Calculated properties

formula & symmetry & theory & resistivity–mean free path product along the worst axis [×10⁻¹⁶ Ω m²] \\
\hline
BaSi$_{2}$ & P6/mmm & r2SCAN & 34.7 \\
HfPdAs & I4/mmm & r2SCAN & 21.2 \\